Calculated properties

- tetragonal HfGeSe (space group P4/nmm), (100) face, thickness t = 7.4 Å: r2SCAN electron affinity 4.5 eV